Simulation summary

HSE06 on r²SCAN+rVV10 geometries predicts that anion-substituted t-phase HfO₂ (P42/nmc) with 3.12% N and 3.12% H on anion sites (stress-free, Hf32O60N2H2 cell) (remark: the same calculation in r2SCAN+rVV10 missed its lab check) has an energy difference from the polar Pca2_1 phase, E − E(Pca2_1) of 69.1 meV per formula unit.
r²SCAN predicts that a V_O–H complex near the a-Al₂O₃/β-Ga₂O₃(2̄01) interface (6.0 Å into the β-Ga2O3 from interface 1) (remark: one site in one model; not checked against measurements) has a hydrogen binding energy (positive when bound, relative to the free atom) for a charge-conserving reaction at q = +1 of 3.56 eV and a binding energy (positive if bound) relative to a free H atom (Fermi level at the CBM of β-Ga2O3) of 2.51 eV.
harmonic transition-state theory on rev-vdW-DF2 predicts that the reaction CH₃NH₂* → CH₃* + NH₂* on Al/Cu-terminated η2-CuAl(001) (axes b < c < a) (remark: this method missed its lab check on barriers) has a log10 of the forward rate constant in s⁻¹ at 200 °C of -5.5, a log10 of the forward rate constant in s⁻¹ at 300 °C of -2.2, a log10 of the forward rate constant in s⁻¹ at 400 °C of 0.1, a lg(k_rev/s⁻¹) at 300 °C, site-normalised, unit coverages of -11.9 and a base-10 logarithm of the reactive sticking coefficient at 300 °C of -7.6.
r²SCAN + one-dimensional multiphonon theory with HSE06 coupling predicts that a platinum dopant on a titanium site in rutile (TiO₂) (net spin 1 μB at charge +1 and 0 μB at charge 0) (remark: depends on the cell's size; the host also self-traps holes; such values missed their lab check badly, and real capture can be far faster) has a direct multiphonon hole capture cross-section at 300 K, charge state 0 of 2.4e-15 cm².
PBEsol ΔSCF on HSE06 geometries predicts that an added N atom (bonded to 3 Si at 1.83 to 1.86 Å; 1.0 Å into the Si from the interface) at a Si dangling bond (backed by three Si) with N in place of the Si (charge 0; 1.0 Å into the Si from the interface) in a stack of HfO₂/Si(001) stack (remark: atoms' shifts narrowly missed their lab check; one small model of the interface) has a Si-VBM-referenced N 1s binding energy Eb with single-line calibration to experiment of 397.56 eV.
optB88-vdW//rev-vdW-DF2 gives the H-abstraction step Mo((CH₃)₃CN)2(N(CH₃)₂)2* → Mo((CH₃)₃CN)2(CH₃NCH₂)(N(CH₃)₂)* + H* on Mo(110) with a CN precoverage of 4.6 per nm² (1.75 nm² cell) (remark: the same calculation in rev-vdW-DF2 missed its lab check on clean surfaces' barriers; the layer rearranges into a higher form than its reference, and a lower one may exist; the surface itself rearranges) an Ea,rev (from separately adsorbed products) of 1.06 eV.
r²SCAN-D4/SMD//B3LYP-D4 predicts that aqueous silicon–carbon bond hydrolysis facilitated by 1,2-diaminoethane in the Si(OH)₂F–CH₃ cluster representing a low-κ organosilicate (3 further explicit waters, etchant at 1 mol/L, associative path) (remark: this method missed its lab check; the change with temperature is unreliable) has a log10 k (Eyring, per bond, k in s⁻¹, 80 °C, 1 M etchant) of -5.7.
r²SCAN+rVV10 predicts that the tungsten interstitial in cristobalite-like GeSe₂ in I4̄2d (remark: the spin is unsure; a lower state may be missing) has an unpaired electron count at charge -3 of 1, an unpaired electron count at charge -4 of 0.0, a W local moment for q = +3 (PAW sphere) of 2.31 μB, a W local moment for q = +2 (PAW sphere) of 1.62 μB, a W local moment for q = +1 (PAW sphere) of 0.88 μB and a W local moment for q = -1 (PAW sphere) of 0.33 μB.
r²SCAN gives a Ga atom (bonded to 5 O; 3.88 Å from the defect) (the higher in shift of 2 such) at an O vacancy (charge 0; the missing O was bonded to 3 Ga; nearest metals Ga at 1.4 Å, Ga at 1.6 Å, Ga at 2.8 Å, Ga at 3.2 Å and Ga at 3.4 Å) in a-InGaO (In:Ga = 1:5) (remark: not checked against measurements; a learned potential made the glass; with the core hole its sign may differ) a Ga 1s XPS binding energy shift (initial-state approximation) referenced to the mean of all Ga sites in the defect-free film of 0.25 eV and an initial-state Ga 1s core-level binding energy shift relative to the same atom in the defect-free structure of 0.09 eV.
TASK on r²SCAN geometries predicts that cubic SrTiO₃ (Pm-3m) containing 1.0×10²¹ cm⁻³ substitutional Sn on Ti sites (6.25% site fraction) (periodic array of neutral dopants, at the undoped r2SCAN lattice, no spin-orbit coupling) (remark: not checked against measurements; forms that distort the whole host were lower) has a ΔE of the lowest split CBM level (doped minus undoped) of 0.054 eV, a spectral weight carried by the lowest level arising from the conduction-band-edge splitting of 72 %, a ΔE of the second-lowest split CBM level (doped minus undoped) of 0.334 eV and a spectral weight (split conduction band edge, 2nd-lowest level) of 21 %.
optB88-vdW on rev-vdW-DF2 geometries predicts that an ordered monolayer of the carboxylic acid C19H38O2 (R-COOH → RCOO* + ½ H2, R = octadecyl) on bare RuAl(110) (3.19 molecules per nm², 2 per cell) (remark: not checked against measurements; r2SCAN+rVV10's magnetism here may be an artefact; noisy by about 0.05 eV) has a bare-surface work function Φ0 of 4.92 eV.
r²SCAN gives GeTe in R3m (polar rhombohedral structure, in shear on (10-11) along [-12-10], other stresses relaxed) (remark: not checked against measurements; the functionals may not fail in the same way; the crystal gives way abruptly) an engineering shear strain γ at the ideal shear strength of 5.7 %.
binary-encounter-Bethe (BEB) theory on G0W0 levels//ωB97X-D3(BJ) gives gaseous AuF (name: gold monofluoride) (remark: not checked against measurements) a total electron-impact ionization cross section at 100 eV of 7.89 Å², a total electron-impact ionization cross section at 200 eV of 6.75 Å², a total electron-impact ionization cross section at 500 eV of 4.24 Å² and a total electron-impact ionization cross section at 1000 eV of 2.65 Å².
HSE predicts that H at an interstitial site in amorphous In-Sn oxide (In:Sn = 5:1 at. ratio) (155-atom sample no. 1) (remark: a learned potential made the glass; not checked against measurements; the RPA puts such levels lower in energy) has a position of the (+1/-1) defect level below the bottom of the conduction band (energetically most favourable site for each charge, hydride centres only at -1) of -1.51 eV and a (+1/-1) charge transition level below the conduction band minimum, between the most stable site of each charge state of -1.21 eV.
r²SCAN gives a Zn atom (neighbours O at 1.87, 1.92, 2.03 and 2.48 Å; nearest metal In at 2.77 Å; 2.54 Å from the defect) at an O vacancy (charge +2; the missing O was bonded to 4 Zn; nearest metals Zn at 2.2 Å, Zn at 2.4 Å, Zn at 2.5 Å, Zn at 2.8 Å and Zn at 3.5 Å) in a-InZnO (In:Zn = 1:3) (remark: not checked against measurements; a learned potential made the glass; without the cell's charged background, about 0.2 eV higher per unit of positive charge; with the core hole its sign may differ) a Zn 1s XPS binding energy shift (initial-state approximation) referenced to the mean of all Zn sites in the defect-free film of 0.97 eV and an initial-state Zn 1s core-level binding energy shift relative to the same atom in the defect-free structure of 0.99 eV.
r²SCAN+rVV10//rev-vdW-DF2 gives AlClI₃(a) → AlClI₂(a) + I(a) on the Al-terminated (100) face of NiAl (remark: the same calculation in rev-vdW-DF2 missed its lab check; an adsorbate has partly split) an activation energy from the adsorbed reactant of 0.05 eV.
spin-polarized r²SCAN+rVV10 on geometries relaxed without spin gives (001)-oriented o-Hf₀.₅Zr₀.₅O₂ (Pca2_1) between two shorted LaNiO₃(001) electrodes terminated by NiO₂ planes (8 cation planes thick, ordered alloy, cubic perovskite LaNiO3 strained to fit the film, abrupt single-domain model, polarization counted from cubic fluorite) (remark: the same calculation in HSE06 missed its lab check; the electrode is strained by up to 6.2%; an electrode reconstructed; a band edge is near the Fermi level in r2SCAN+rVV10, so carriers may spill into the film) a hole barrier height for polarization directed away from the interface of 0.09 eV and a depth of the valence-band maximum below the electrode Fermi level (P toward the interface) of 0.22 eV.
r²SCAN gives Zr on Si's site next to interstitial H in α-quartz SiO2 in P3221 (net spin 1 μB at charge 0 and 0 μB at charge -1, in a metastable form at charge -1) (remark: one charge is never the lowest (negative U); one vibration describes it poorly; such barriers missed their lab check, and real ones can be far lower) a classical thermal barrier for electron capture from the 1D configuration-coordinate model, starting charge state 0 of 0.19 eV, a Marcus barrier for electron capture in charge state 0 of 0.05 eV, a hole capture barrier Eb (classical, CCD, initial charge state q = -1) of 1.72 eV and a non-radiative hole-capture barrier by Marcus theory, starting from charge state -1 of 0.36 eV.
r²SCAN+rVV10//rev-vdW-DF2 gives the reaction Al(acac)* → Al* + acac* on Al-terminated Ni2Al3(10-11) (acac: acetylacetonate) (remark: the same calculation in rev-vdW-DF2 missed its lab check) an activation energy from the adsorbed reactant of 0.87 eV.
r²SCAN on r²SCAN+rVV10 geometries predicts that a C atom (bonded to 3 H and C; one of 6 alike) of intact adsorbed Al(OiPr)3 on hydroxylated α-Al2O3(0001), with 15.3 bridging OH per nm² (coverage 0.73 per nm²) has a ground-state Bader charge of C of 0.00 e, a Bader charge on core-ionised C, counting the hole's positive charge of -1.10 e, an increase in the adsorbate's Bader electron population with the core hole (an overestimate of the charge transfer) of 0.06 and a range of initial-state C 1s core-level shifts among like atoms (max − min) of 0.15 eV.
GGA-PBEsol predicts that the band of the Hf-O stretch of O bonded to Hf and Si (mixed with the motion of the slab's own bonds; Si-O stretch of O bonded to Hf and Si; one mode per cell) at the reacting site after the step O-H* + Hf(NEtMe)4 → O-Hf(NEtMe)3* + HNEtMe on Si(100)-(2×1):H,OH (one of each per dimer, OH at the same end of every dimer in a row) (1.2 nm² cell) (remark: not checked against measurements; the product may have lower forms) has an out-of-plane IR intensity per cell of 6.4 km/mol.
r²SCAN+rVV10 gives AlMe2(OiPr) adsorbed on hydroxylated wurtzite ZnO(0001), with 5.6 bridging OH per nm² (coverage 0.92 per nm², intact) (remark: the slab has an unscreened polarization field; a bond of the surface opens) a distortion energy of the surface on adsorption of 1.50 eV, an adsorbate deformation energy of 1.55 eV, an interaction energy between the distorted adsorbate and distorted surface of -6.12 eV and a dispersion component of the adsorption energy from the nonlocal correlation functional of -0.62 eV.
DD-r²SCAN gives the tungsten-aluminum pair (W_{Hf}–Al_{Hf}) in monoclinic HfO₂ in P2₁/c (in its lowest form at each charge) (remark: its two charges lie on unlike sites or axes; not checked against measurements) an ε(0/−1) − Ev of 4.20 eV, a pressure coefficient of the (0/-1) charge transition level with respect to the valence band edge of 19 meV/GPa and a d[EC − ε(0/-1)]/dP of -12 meV/GPa.
PBEsol ΔSCF on r²SCAN+rVV10 geometries gives a surface Al atom (bonded to 9 Al, and to C of the adsorbate; level with the adsorbate-free surface's top heavy atom) beside the adsorbed product of the step CCTBA → CO* + C11H10Co2O5* (CCTBA dissociates at its Co-C bond) on adsorbate-free Al (111) facet (coverage 0.91 per nm²) (remark: its lab check passed, but had no case like this; the product may have lower forms) an Al 2p3/2 core-level binding energy relative to EF (calibrated against one experimental peak) of 72.89 eV and an Al 2p3/2 core-level shift with respect to the substrate line of 0.25 eV.
harmonic transition-state theory on optB88-vdW//rev-vdW-DF2 gives the reaction Ru(chd)(CO)3* → Ru(CO)3* + chd* on Ru(10-15) precovered with 5.9 NH per nm² (1.69 nm² cell, chd: 1,3-cyclohexadiene) (remark: the same calculation in rev-vdW-DF2 missed its lab check on clean surfaces' barriers; the layer rearranges into a higher form than its reference, and a lower one may exist; the search may have missed a lower arrangement of the layer; DFT didn't follow the whole path; may be too fast, as any rise to the separated fragments isn't counted) a log10 of the reactive sticking coefficient at 300 °C, neglecting site blocking by the layer of 0.0.
r²SCAN gives an O atom (bonded to 2 In and 1 Zn; 3.71 Å from the defect) at interstitial H (charge +1; as a hydroxyl; nearest metals In at 2.7 Å, In at 2.8 Å, In at 3.0 Å, Ga at 3.2 Å and Ga at 3.3 Å) in low-density amorphous InGaZnO₄ (5.53 g/cm³) (remark: not checked against measurements; a learned potential made the glass; includes a lasting rearrangement of the glass; without the cell's charged background, about 0.2 eV higher per unit of positive charge; with the core hole its sign may differ) an O 1s XPS binding energy shift (initial-state approximation) referenced to the mean of all O sites in the defect-free film of -0.34 eV and an initial-state O 1s core-level binding energy shift relative to the same atom in the defect-free structure of -0.17 eV.
G0W0@ωB97X-D3(BJ)//ωB97X-D3(BJ) predicts that gaseous Cu(nacnac)(CNMe) (name: (N,N'-dimethyl-2,4-pentanediiminato)(methyl isocyanide)copper) (remark: not checked against measurements) has an EB of occupied level 1 (numbered from the HOMO, degenerate levels grouped) of 6.3 eV, an EB of occupied level 2 (numbered from the HOMO, degenerate levels grouped) of 6.8 eV, an EB of occupied level 3 (numbered from the HOMO, degenerate levels grouped) of 7.7 eV, an EB of occupied level 4 (numbered from the HOMO, degenerate levels grouped) of 8.1 eV, an EB of occupied level 5 (numbered from the HOMO, degenerate levels grouped) of 8.2 eV and an EB of occupied level 6 (numbered from the HOMO, degenerate levels grouped) of 8.5 eV.
PBEsol at r²SCAN's lattice predicts that the phosphorus-nitrogen pair (P_{In}–N_{P}) in zinc-blende InP in F4̄3m (charge 0, C3v symmetry, local vibrational mode: the highest of 7 found about its light atoms, 2-fold degenerate) (remark: further local modes may be missing) has a harmonic vibrational frequency (64-site supercell, single k-point) of 541 1/cm.
r²SCAN gives the tantalum-silicon pair (Ta_{Zr}–Si_{Zr}) in baddeleyite (ZrO₂) (charge +1, C1 symmetry, local vibrational mode: the highest of 2, mainly a stretch of O-Si) (remark: its lab check passed, but had no case like this) a Δω_harm (²⁸Si→³⁰Si at defect Si) of -5.9 1/cm and a change in harmonic vibrational frequency on ¹⁸O labelling of one ¹⁶O lying 1.64 Å from the Si of the defect of -37.1 1/cm.
TASK on r²SCAN geometries gives the P42/mnm phase of SnO₂ containing 1.1×10²¹ selenium atoms per cm³ in place of 4.17% of its tin atoms (periodic array of neutral dopants, at the undoped r2SCAN lattice, no spin-orbit coupling) (remark: not checked against measurements; one dopant per cell can't show mixed charge states) a ratio of free-carrier concentration in the host bands to dopant concentration of 0.00.
HSE06 on r²SCAN geometries predicts that lanthanum interstitial in amorphous SrTiO₃ (Fermi level at mid-gap) (remark: not checked against measurements; a learned potential made the glass) has a thermodynamically stable charge state of 3 e.
PBEsol ΔSCF on r²SCAN+rVV10 geometries predicts that an O atom (in HO3; bonded to O, and to Ge of the surface) of reacted O3 (turned into HO3 (with H from the slab, on Ge)) on Ge(100)-(2×1), with one H on each dimer atom (coverage 0.78 per nm²) (remark: not checked against measurements; other products may be lower; less sure, as electrons probably drifted into a level that the hole pulls down) has an O 1s core-electron binding energy shift (ΔCEBE) relative to O bound to O in an isolated O₃ molecule of -5.24 eV.